First-principles data

amorphous Ga2O3, O atom (bonded to 3 Ga; 3.82 Å from the defect) at an O vacancy (charge +2; the missing O was bonded to 3 Ga; nearest metals Ga at 2.2 Å, Ga at 2.4 Å, Ga at 2.7 Å, Ga at 3.4 Å and Ga at 3.5 Å) by r2SCAN (remark: such values missed their lab check; a learned potential made the glass) -> ¹⁷O quadrupolar coupling constant C_Q 5.31 MHz, η (EFG) 0.77
amorphous phase of In-Ga-Zn-O with 5:1:3 cation stoichiometry, O atom (bonded to 1 In, 1 Ga and 2 Zn at 1.88 to 2.48 Å), no defects, quench #4 by LAK on r2SCAN geometries (remark: such values missed their lab check; a learned potential made the glass) -> ¹⁷O quadrupolar coupling constant C_Q -1.34 MHz
low-density amorphous structure of InGaZnO4 at 4.75 grams per cubic centimetre, O atom (bonded to 1 In, 1 Ga and 1 Zn; 3.68 Å from the defect) at interstitial H (charge +1; as a hydroxyl; nearest metals In at 2.6 Å, In at 2.6 Å, Zn at 3.7 Å, Zn at 3.7 Å and Zn at 3.8 Å) by HSE06 on r2SCAN geometries (remark: such values missed their lab check; a learned potential made the glass) -> ¹⁷O quadrupolar coupling constant C_Q 6.11 MHz
amorphous phase of In-Ga-Zn-O with 4:2:3 cation stoichiometry, O atom (bonded to 3 In and 1 Zn; 3.88 Å from the defect) at interstitial H (charge -1; as a hydroxyl; nearest metals In at 2.4 Å, In at 2.5 Å, Ga at 2.9 Å, Ga at 2.9 Å and In at 3.1 Å) by LAK on r2SCAN geometries (remark: such values missed their lab check; a learned potential made the glass; it may ionize in a larger cell; metals trap two of the electrons, and in HSE06 such forms are almost never as stable as charge +1; includes a lasting rearrangement of the glass) -> ¹⁷O quadrupolar coupling constant C_Q -2.25 MHz
amorphous ternary oxide containing gallium and zinc in a mole ratio of 5 to 1, O atom (bonded to 3 Ga; 3.08 Å from the defect) at interstitial H (charge -1; as a hydroxyl; nearest metals Ga at 2.4 Å, Ga at 2.4 Å, Zn at 2.9 Å, Ga at 2.9 Å and Ga at 3.3 Å) by LAK on r2SCAN geometries (remark: such values missed their lab check; a learned potential made the glass; metals trap two of the electrons, and in HSE06 such forms are almost never as stable as charge +1) -> ¹⁷O quadrupolar coupling constant C_Q 5.26 MHz
amorphous phase of In-Ga-Zn-O with 10:1:1 cation stoichiometry, O atom (bonded to 4 In; to 3 In and 1 Zn without the defect; 2.72 Å from the defect) at interstitial H (charge -1; as a hydroxyl; nearest metals In at 2.6 Å, Ga at 2.6 Å, Ga at 2.8 Å, In at 2.8 Å and In at 3.1 Å) by HSE06 on r2SCAN geometries (remark: such values missed their lab check; a learned potential made the glass; it may ionize in a larger cell; metals trap two of the electrons, and in HSE06 such forms are almost never as stable as charge +1; includes a lasting rearrangement of the glass) -> ¹⁷O quadrupolar coupling constant C_Q 3.19 MHz
amorphous phase of In-Ga-Zn-O with 1:3:6 cation stoichiometry, O atom (bonded to 1 In and 3 Zn at 1.98 to 2.09 Å), no defects, quench #1 by r2SCAN with semicore states (remark: such values missed their lab check; a learned potential made the glass; the sign means little, as η is near 1) -> ¹⁷O quadrupolar coupling constant C_Q 1.87 MHz
amorphous In-Ga-Zn oxide (In:Ga:Zn = 3:1:2), O atom (bonded to 2 In and 1 Ga at 1.81 to 2.14 Å), defect-free, quenched sample 6 by r2SCAN (remark: such values missed their lab check; a learned potential made the glass) -> ¹⁷O quadrupolar coupling constant C_Q 5.22 MHz, η (EFG) 0.67
amorphous phase of In-Ga-Zn-O with 2:1:2 cation stoichiometry, O atom (bonded to 1 In, 1 Ga and 1 Zn; 2.77 Å from the defect) at an O vacancy (charge 0; the missing O was bonded to 2 In, 1 Ga and 1 Zn; nearest metals Zn at 1.5 Å, In at 1.9 Å, Ga at 2.5 Å, In at 2.6 Å and Zn at 3.1 Å) by HSE06 on r2SCAN geometries (remark: such values missed their lab check; a learned potential made the glass) -> ¹⁷O quadrupolar coupling constant C_Q 5.17 MHz
amorphous ternary oxide containing indium and zinc in a mole ratio of 1 to 1, O atom (bonded to 1 In and 3 Zn; 3.25 Å from the defect) at interstitial H (charge +1; as a hydroxyl; nearest metals Zn at 2.5 Å, Zn at 2.5 Å, In at 2.8 Å, In at 2.9 Å and In at 3.1 Å) by LAK on r2SCAN geometries (remark: such values missed their lab check; a learned potential made the glass) -> ¹⁷O quadrupolar coupling constant C_Q -1.86 MHz
amorphous In-Zn oxide (In:Zn = 5:1), O atom (bonded to 3 In and 1 Zn; 2.80 Å from the defect) at an O vacancy holding one H (charge +1; as H on metal; the missing O was bonded to 1 In and 2 Zn; nearest metals In at 1.8 Å, Zn at 2.1 Å, Zn at 2.7 Å, In at 3.6 Å and In at 3.6 Å) by r2SCAN (remark: such values missed their lab check; a learned potential made the glass) -> ¹⁷O quadrupolar coupling constant C_Q -1.84 MHz, η (EFG) 0.48
amorphous ternary oxide containing indium and gallium in a mole ratio of 1 to 1, O atom (bonded to 3 In; 3.92 Å from the defect) at interstitial H (charge -1; as H on metal; nearest metals In at 1.8 Å, Ga at 2.3 Å, Ga at 2.9 Å, In at 3.0 Å and Ga at 3.2 Å) by r2SCAN (remark: such values missed their lab check; a learned potential made the glass; usually not the lowest form at this charge) -> ¹⁷O quadrupolar coupling constant C_Q 5.87 MHz, η (EFG) 0.65
amorphous phase of In-Ga-Zn-O with 2:2:1 cation stoichiometry, O atom (bonded to 2 In, 1 Ga and 1 Zn; 3.39 Å from the defect) at interstitial H (charge -1; as H on metal; nearest metals Zn at 1.6 Å, In at 2.1 Å, Ga at 2.7 Å, In at 2.8 Å and In at 3.3 Å) by HSE06 on r2SCAN geometries (remark: such values missed their lab check; a learned potential made the glass; usually not the lowest form at this charge; includes a lasting rearrangement of the glass) -> ¹⁷O quadrupolar coupling constant C_Q 2.27 MHz
amorphous ternary oxide containing gallium and zinc in a mole ratio of 1 to 2, O atom (bonded to 1 Ga and 2 Zn; 2.84 Å from the defect) at interstitial H (charge -1; as H on metal; nearest metals Zn at 1.6 Å, Zn at 1.7 Å, Zn at 2.9 Å, Ga at 3.0 Å and Zn at 3.2 Å) by HSE06 on r2SCAN geometries (remark: such values missed their lab check; a learned potential made the glass; usually not the lowest form at this charge) -> ¹⁷O quadrupolar coupling constant C_Q 4.64 MHz
amorphous phase of In-Ga-Zn-O with 1:1:2 cation stoichiometry, O atom (bonded to 2 In and 2 Zn at 1.95 to 2.13 Å), no defects, quench #1 by LAK on r2SCAN geometries (remark: such values missed their lab check; a learned potential made the glass) -> ¹⁷O quadrupolar coupling constant C_Q 1.93 MHz
amorphous ternary oxide containing gallium and zinc in a mole ratio of 2 to 1, O atom (bonded to 3 Ga at 1.83 to 1.98 Å) (the higher in coupling of 2 such), no defects, quench #2 by r2SCAN (remark: such values missed their lab check; a learned potential made the glass) -> ¹⁷O quadrupolar coupling constant C_Q 5.78 MHz, η (EFG) 0.38
amorphous In-Ga-Zn oxide (In:Ga:Zn = 1:1:4), O atom (bonded to 1 In and 3 Zn; 3.97 Å from the defect) at an O vacancy holding one H (charge -1; as H on metal; the missing O was bonded to 2 Ga and 1 Zn; nearest metals Ga at 1.8 Å, Zn at 1.9 Å, Ga at 2.7 Å, Ga at 3.1 Å and Ga at 3.4 Å) by LAK on r2SCAN geometries (remark: such values missed their lab check; a learned potential made the glass; it may ionize in a larger cell; metals trap two of the electrons, and in HSE06 such forms are almost never as stable as charge +1) -> ¹⁷O quadrupolar coupling constant C_Q 2.68 MHz
amorphous phase of In-Ga-Zn-O with 1:3:2 cation stoichiometry, O atom (bonded to 3 Ga; 2.85 Å from the defect) at an O vacancy holding one H (charge -1; as H on metal; the missing O was bonded to 3 Ga; nearest metals Ga at 1.4 Å, In at 2.1 Å, Zn at 2.4 Å, Ga at 3.3 Å and Ga at 3.4 Å) by HSE06 on r2SCAN geometries (remark: such values missed their lab check; a learned potential made the glass; metals trap two of the electrons, and in HSE06 such forms are almost never as stable as charge +1) -> ¹⁷O quadrupolar coupling constant C_Q 5.79 MHz
amorphous In-Ga oxide (In:Ga = 1:2), O atom (bonded to 1 In and 2 Ga at 1.88 to 2.06 Å), defect-free, quenched sample 1 by r2SCAN with semicore states (remark: such values missed their lab check; a learned potential made the glass) -> ¹⁷O quadrupolar coupling constant C_Q 4.15 MHz
amorphous ternary oxide containing indium and zinc in a mole ratio of 1 to 3, O atom (bonded to 1 In and 3 Zn at 1.90 to 2.13 Å), no defects, quench #2 by HSE06 on r2SCAN geometries (remark: such values missed their lab check; a learned potential made the glass) -> ¹⁷O quadrupolar coupling constant C_Q 1.76 MHz
amorphous ternary oxide containing indium and zinc in a mole ratio of 1 to 2, O atom (bonded to 3 In and 1 Zn; 3.61 Å from the defect) at interstitial H (charge +1; as a hydroxyl; nearest metals Zn at 2.3 Å, In at 2.6 Å, In at 2.8 Å, In at 2.9 Å and Zn at 3.2 Å) by r2SCAN (remark: such values missed their lab check; a learned potential made the glass) -> ¹⁷O quadrupolar coupling constant C_Q 2.41 MHz, η (EFG) 0.27
amorphous In-Ga-Zn oxide (In:Ga:Zn = 5:1:6), O atom (bonded to 2 In and 1 Zn; 3.57 Å from the defect) at an O vacancy (charge 0; the missing O was bonded to 1 In, 1 Ga and 2 Zn; nearest metals Ga at 1.7 Å, In at 1.8 Å, Zn at 1.9 Å, Zn at 2.8 Å and Zn at 2.9 Å) by LAK on r2SCAN geometries (remark: such values missed their lab check; a learned potential made the glass) -> ¹⁷O quadrupolar coupling constant C_Q 4.57 MHz